{"compound": "bare NiAl(110)", "system": "C atom (in CO; bonded to O, and to Ni of the surface) of reacted COS (split into CO (on Ni) and S (on Al and Ni)), coverage 1.08 per nm²", "method": "r2SCAN on r2SCAN+rVV10 geometries", "remark": "other products may be lower", "ground-state partial charge on C from Bader analysis [e]": 0.89, "q_Bader(C) with the core hole (hole charge included) [e]": 0.20, "Bader electrons gained by the adsorbate upon core-hole creation (overestimates the charge transfer)": 1.10}
{"compound": "bare Ru(0001) surface", "system": "C atom (bonded to H, 2 C and Zr; one of 5 alike) of intact adsorbed ZrCp(NMe2)3, adsorbate coverage of 0.99 per nm²", "method": "r2SCAN on r2SCAN+rVV10 geometries", "ground-state partial charge on C from Bader analysis [e]": -0.17, "highest minus lowest initial-state C 1s core-level shift (CLS) among like atoms [eV]": 0.10}
{"compound": "pristine (0001) facet of α-phase Al₂O₃", "system": "C atom (bonded to 3 H and O) of intact adsorbed SiMe3(OMe), adsorbate coverage of 0.73 per nm²", "method": "r2SCAN on r2SCAN+rVV10 geometries", "remark": "at best metastable, as a reacted form is lower", "ground-state partial charge on C from Bader analysis [e]": 0.43, "q_Bader(C) with the core hole (hole charge included) [e]": -0.61, "Bader electrons gained by the adsorbate upon core-hole creation (overestimates the charge transfer)": 0.10}
{"compound": "bare Ta(110) surface", "system": "C atom (in CO; bonded to O, and to 3 Ta of the surface) of the adsorbed product of the step Ru(dmbd)(CO)3 → Ru(dmbd)(CO)2* + CO* (dmbd = 2,3-dimethylbutadiene), adsorbate coverage of 0.81 per nm²", "method": "r2SCAN on r2SCAN+rVV10 geometries", "remark": "the product may have lower forms", "ground-state partial charge on C from Bader analysis [e]": -0.38, "q_Bader(C) with the core hole (hole charge included) [e]": -0.80, "Bader electrons gained by the adsorbate upon core-hole creation (overestimates the charge transfer)": 1.01}
{"compound": "bare Mo(110) surface", "system": "C atom (bonded to 2 N, and to 3 Mo of the surface) of intact adsorbed 1,3-dimethylimidazol-2-ylidene, adsorbate coverage of 0.89 per nm²", "method": "r2SCAN on r2SCAN+rVV10 geometries", "ground-state partial charge on C from Bader analysis [e]": 0.13, "q_Bader(C) with the core hole (hole charge included) [e]": -0.51, "Bader electrons gained by the adsorbate upon core-hole creation (overestimates the charge transfer)": 0.89}
{"compound": "am-SiO₂ with a surface concentration of 4.1 Si-CH₃ moieties per nm²", "system": "C atom (in C2H4O2; bonded to 2 O and C, and to C of the surface) of reacted acetic acid (turned into C3H7O2 (with CH3 from the slab, on Si)), adsorbate coverage of 0.69 per nm²", "method": "r2SCAN on r2SCAN+rVV10 geometries", "remark": "one small patch, and a learned potential made the glass; other products may be lower", "ground-state partial charge on C from Bader analysis [e]": 1.03, "q_Bader(C) with the core hole (hole charge included) [e]": -0.06, "Bader electrons gained by the adsorbate upon core-hole creation (overestimates the charge transfer)": 0.65}
{"compound": "OH-terminated m-HfO₂(1̄11) (terminal OH: 2.3 nm⁻², bridging OH: 2.3 nm⁻²)", "system": "C atom (bonded to H and 2 C; one of 5 alike) of intact adsorbed aniline, adsorbate coverage of 0.76 per nm²", "method": "r2SCAN on r2SCAN+rVV10 geometries", "ground-state partial charge on C from Bader analysis [e]": -0.01, "q_Bader(C) with the core hole (hole charge included) [e]": -1.24, "Bader electrons gained by the adsorbate upon core-hole creation (overestimates the charge transfer)": 0.10, "highest minus lowest initial-state C 1s core-level shift (CLS) among like atoms [eV]": 0.22}
{"compound": "pristine am-InGaZnO₄ surface", "system": "C atom (bonded to H and 2 C) of intact adsorbed hexafluoroacetylacetone (enol), adsorbate coverage of 0.86 per nm²", "method": "r2SCAN on r2SCAN+rVV10 geometries", "remark": "one small patch, and a learned potential made the glass; at best metastable, as a reacted form is lower; a bond of the surface opens", "ground-state partial charge on C from Bader analysis [e]": 0.02, "q_Bader(C) with the core hole (hole charge included) [e]": -1.20, "Bader electrons gained by the adsorbate upon core-hole creation (overestimates the charge transfer)": 0.21}
{"compound": "bare β-Si3N4(0001)", "system": "C atom (bonded to 3 H and C) of intact adsorbed EtSH, coverage 0.67 per nm²", "method": "r2SCAN on r2SCAN+rVV10 geometries", "remark": "the surface is metastable, as it has a lower form; at best metastable, as a reacted form is lower", "ground-state partial charge on C from Bader analysis [e]": 0.01, "q_Bader(C) with the core hole (hole charge included) [e]": -1.11, "Bader electrons gained by the adsorbate upon core-hole creation (overestimates the charge transfer)": 0.14}
{"compound": "clean TiN(100) slab", "system": "C atom (bonded to 3 H and Si; one of 3 alike) of intact adsorbed SiMe3(NMe2), adsorbate coverage of 0.86 per nm²", "method": "r2SCAN on r2SCAN+rVV10 geometries", "ground-state partial charge on C from Bader analysis [e]": -0.78, "highest minus lowest initial-state C 1s core-level shift (CLS) among like atoms [eV]": 0.09}
{"compound": "adsorbate-free cubic-phase TaN(100) with structural distortion", "system": "C atom (in C5H7O; bonded to H and 2 C) of reacted acetylacetone (enol) (split into C5H7O (on Ta) and OH (on Ta)), adsorbate coverage of 0.65 per nm²", "method": "r2SCAN on r2SCAN+rVV10 geometries", "remark": "the thin slab distorts; the surface is metastable, as it has a lower form; other products may be lower", "ground-state partial charge on C from Bader analysis [e]": -0.04, "q_Bader(C) with the core hole (hole charge included) [e]": -1.24, "Bader electrons gained by the adsorbate upon core-hole creation (overestimates the charge transfer)": 0.88}
{"compound": "(111)-oriented CoSi₂ with a bare surface ending in the atomic planes Si, Co, Si", "system": "C atom (in C2H5Zn; bonded to 2 H, C and Zn) of reacted ZnEt2 (split into C2H5Zn (on Co and Si) and C2H5 (on Si)), adsorbate coverage of 0.91 per nm²", "method": "r2SCAN on r2SCAN+rVV10 geometries", "remark": "other products may be lower", "ground-state partial charge on C from Bader analysis [e]": -0.23, "q_Bader(C) with the core hole (hole charge included) [e]": -1.13, "Bader electrons gained by the adsorbate upon core-hole creation (overestimates the charge transfer)": 0.56}
{"compound": "adsorbate-free Si(100) with buckled Si-Si dimers in a p(2×2) arrangement", "system": "C atom (in C4H10Al; bonded to 3 H and C; one of 2 alike) of reacted AlEt3 (split into C4H10Al (on Si) and C2H5 (on Si)), adsorbate coverage of 0.85 per nm²", "method": "r2SCAN on r2SCAN+rVV10 geometries", "remark": "other products may be lower", "ground-state partial charge on C from Bader analysis [e]": 0.15, "q_Bader(C) with the core hole (hole charge included) [e]": -1.07, "Bader electrons gained by the adsorbate upon core-hole creation (overestimates the charge transfer)": 0.21, "highest minus lowest initial-state C 1s core-level shift (CLS) among like atoms [eV]": 0.30}
{"compound": "bare Cu(111)", "system": "C atom (bonded to 3 H and N) of intact adsorbed MeNH2, coverage 1.14 per nm²", "method": "r2SCAN on r2SCAN+rVV10 geometries", "ground-state partial charge on C from Bader analysis [e]": 0.32, "q_Bader(C) with the core hole (hole charge included) [e]": -0.82, "Bader electrons gained by the adsorbate upon core-hole creation (overestimates the charge transfer)": 0.38}
{"compound": "(2×1)-reconstructed Ge(100) surface with one Ge–OH and one Ge–H per dimer, all Ge–OH on the same side of the row", "system": "C atom (in C6H18HfN3; bonded to 3 H and N; one of 6 alike) of the adsorbed product of the step O-H* + Hf(NMe2)4 → O-Hf(NMe2)3* + HNMe2, adsorbate coverage of 0.78 per nm²", "method": "r2SCAN on r2SCAN+rVV10 geometries", "remark": "the product may have lower forms", "ground-state partial charge on C from Bader analysis [e]": 0.30, "q_Bader(C) with the core hole (hole charge included) [e]": -0.73, "Bader electrons gained by the adsorbate upon core-hole creation (overestimates the charge transfer)": 0.11, "highest minus lowest initial-state C 1s core-level shift (CLS) among like atoms [eV]": 0.43}
{"compound": "dimerized (100) surface of Si₀.₅Ge₀.₅ with (2×1) periodicity and one hydrogen atom adsorbed on each dimer atom", "system": "C atom (in C5H9N2, which has no bond to the surface; bonded to H and 2 N) of reacted 1,3-dimethylimidazol-2-ylidene (turned into C5H9N2 (with H from the slab, with no bond to the surface)), adsorbate coverage of 0.82 per nm²", "method": "r2SCAN on r2SCAN+rVV10 geometries", "remark": "one random arrangement of the alloy; other products may be lower; a charge-transfer final state, so the main line may lie higher", "q_Bader(C) with the core hole (hole charge included) [e]": -0.32, "Bader electrons gained by the adsorbate upon core-hole creation (overestimates the charge transfer)": 0.57}
{"compound": "gaseous dicobalt hexacarbonyl tert-butylacetylene (CCTBA)", "system": "C atom (bonded to O and Co; one of 6 alike), isolated molecule", "method": "r2SCAN on r2SCAN+rVV10 geometries", "ground-state partial charge on C from Bader analysis [e]": 0.99, "q_Bader(C) with the core hole (hole charge included) [e]": 0.43, "highest minus lowest initial-state C 1s core-level shift (CLS) among like atoms [eV]": 0.23}
{"compound": "bare Rh(111) surface", "system": "C atom (bonded to O and 2 C, and to Rh of the surface; C-O 1.40 Å, C-C 1.44 to 1.50 Å, C-surface Rh 2.12 Å) of intact adsorbed acetylacetone (enol), adsorbate coverage of 1.01 per nm²", "method": "r2SCAN on r2SCAN+rVV10 geometries", "ground-state partial charge on C from Bader analysis [e]": 0.44, "q_Bader(C) with the core hole (hole charge included) [e]": -0.59, "Bader electrons gained by the adsorbate upon core-hole creation (overestimates the charge transfer)": 0.88}
{"compound": "bare W(110) surface", "system": "C atom (in C5H15N2Si; bonded to 3 H and Si, and to W of the surface) of reacted SiMe2(NMe2)2 (split into C5H15N2Si (on W) and CH3 (on W)), adsorbate coverage of 0.88 per nm²", "method": "r2SCAN on r2SCAN+rVV10 geometries", "remark": "other products may be lower", "ground-state partial charge on C from Bader analysis [e]": -0.75, "q_Bader(C) with the core hole (hole charge included) [e]": -1.41, "Bader electrons gained by the adsorbate upon core-hole creation (overestimates the charge transfer)": 0.62}